| Crystal | Symmetry | Method | Compression modulus [GPa] |
|---|---|---|---|
| PbHCl | P4/nmm | PBEsol | 48 |
| D022-TiGa3 | - | PET-OMAD-S (machine-learned potential) | 105 |
| NbRu2Ir | P4/mmm | r2SCAN | 306 |
| ZnLa | Pm-3m | PBEsol | 52 |